Computed values

At the HSE06 on r2SCAN geometries level, the 96 O atoms in InGaZnO$_{4}$ in the amorphous state (pristine structure from quench run 4) (remark: such values missed their lab check; a learned potential made the glass) shows an all-site mean magnitude of C_Q (e²qQ/h) for ¹⁷O of 3.82 MHz, a ¹⁷O QCC C_Q (mean magnitude over the 54 oxygen atoms coordinated to 3 metal centers) of 4.83 MHz and a ¹⁷O QCC C_Q (mean magnitude over the 42 oxygen atoms coordinated to 4 metal centers) of 2.52 MHz.
According to B2GP-PLYP-D3(BJ)//ωB97X-D3(BJ), the gas-phase electron-impact dissociative ionization Ru(CO)$_{2}$(PF$_{3}$) + e⁻ → CO⁺ + Ru(CO)(PF$_{3}$) + 2e⁻ (remark: not checked against measurements; a ground state's spin is unsure) has a minimum energy thermochemically required for the reaction at 0 K of 15.81 eV.
According to r2SCAN+rVV10 with PBEsol's Born charges and ε∞, rutile TiO$_{2}$ (single-domain (001) film, 25% of the misfit to IrO$_{2}$ accommodated elastically, P42/mnm structure, referred to ideal rutile axes a ≤ b, 0 K, constant-strain conditions) (remark: this method missed its lab check; undoped rutile TiO2 comes out much too soft) has a secant permittivity along the film normal between ±1 MV/cm of 278, a P(1 MV/cm) − P(0) along the film normal of 24.54 μC cm⁻² and a volumetric energy storage density (ESD) at 1 MV/cm applied across the film thickness of 10.90 J/cm³.
At the HSE06 level, an Au atom occupying a Mg lattice site ($\mathrm{Au_{Mg}}$) in MgO (Fm$\bar{3}$m) (remark: a further charge may be stable) shows a highest stable defect charge state of 3 e and a minimum stable charge state of -1 e.